* ZnSnF<sub>4</sub> (space group C2): rev-vdW-DF2 E<sub>form</sub> -2.35 eV atom⁻¹
* VI<sub>2</sub>Br (space group C2/m): r2SCAN+rVV10 E<sub>form</sub> -0.85 eV atom⁻¹
* Rb<sub>2</sub>ZrAs<sub>2</sub> (space group Ibam): r²SCAN E<sub>form</sub> -0.87 eV atom⁻¹
* MgZr<sub>8</sub> (space group I4/mmm): r²SCAN E<sub>form</sub> 0.05 eV atom⁻¹
* TiNb<sub>3</sub> (space group P4/mmm): r²SCAN E<sub>form</sub> 0.04 eV atom⁻¹
* LTT La<sub>2</sub>NiO<sub>4</sub>: r²SCAN E<sub>form</sub> -2.97 eV atom⁻¹
* Ag16Be8Si8Te31Se (space group P1): HSEsol E<sub>form</sub> -0.25 eV atom⁻¹
* Sb<sub>4</sub>AsTe<sub>7</sub> (space group P-3m1): r2SCAN+rVV10 E<sub>form</sub> -0.06 eV atom⁻¹
* indium antimonide-IV (space group Cmcm): r2SCAN+rVV10 E<sub>form</sub> -0.07 eV atom⁻¹ [lab value: InSb (cubic, F-43m): formation enthalpy -30.5 kJ/mol (298 K)]
* SrCu<sub>2</sub>GeSe<sub>4</sub> (space group Ama2): r2SCAN+rVV10 E<sub>form</sub> -0.81 eV atom⁻¹
* Tc<sub>5</sub>Si<sub>3</sub> (space group I4/mcm): GGA-PBEsol E<sub>form</sub> -0.44 eV atom⁻¹
* Nb2Ni3Ga (space group P63/mmc): r²SCAN E<sub>form</sub> -0.33 eV atom⁻¹
* CaCd<sub>7</sub>Zn<sub>8</sub>Se<sub>8</sub>S<sub>8</sub> (space group P1): r²SCAN E<sub>form</sub> -0.86 eV atom⁻¹
* ZnSc<sub>2</sub>O<sub>4</sub> (space group Fd-3m): HSEsol E<sub>form</sub> -3.16 eV atom⁻¹
* Nd<sub>3</sub>ZnN (space group Pnma): r²SCAN E<sub>form</sub> -0.81 eV atom⁻¹
* LiTmMo<sub>2</sub>O<sub>8</sub> (space group P2/c), no spin: r²SCAN E<sub>form</sub> -2.62 eV atom⁻¹